{"compound": "Y5In", "space_group": "Cm", "method": "r2SCAN", "calculated band gap [eV]": 0.00}
{"compound": "Rb2VO(P2O7)", "space_group": "Pnma", "method": "HSE06", "calculated band gap [eV]": 4.45}
{"compound": "Ta3VS6", "space_group": "P6_322", "experiment": "band gap 0 eV (metallic, no gap)", "method": "HSE06", "calculated band gap [eV]": 0.00}
{"compound": "Cs3NpSn2Te6", "space_group": "C2/m", "method": "r2SCAN+rVV10", "calculated band gap [eV]": 0.00}
{"compound": "TlU2O6", "space_group": "Imma", "method": "HSE06", "calculated band gap [eV]": 2.88}
{"compound": "Mg3PdBi", "space_group": "P2_1/m", "method": "r2SCAN", "calculated band gap [eV]": 0.00}
{"compound": "SrPmAgTe3", "space_group": "P2_1/m", "method": "HSE06", "remark": "4f levels left out", "calculated band gap [eV]": 1.15}
{"compound": "Ga2AtBr", "space_group": "C2/m", "method": "r2SCAN+rVV10", "calculated band gap [eV]": 0.45}
{"compound": "C15H18N2O2S", "space_group": "P-1", "method": "HSE06", "calculated band gap [eV]": 3.95}
{"compound": "MnBC5O5Cl2", "space_group": "Fdd2", "method": "HSE06", "calculated band gap [eV]": 4.96}
{"compound": "Li2CrHf2S6", "space_group": "C2/m", "method": "HSE06", "calculated band gap [eV]": 1.20}
{"compound": "Co8IrS8", "space_group": "Fm-3m", "method": "HSE06", "calculated band gap [eV]": 0.00}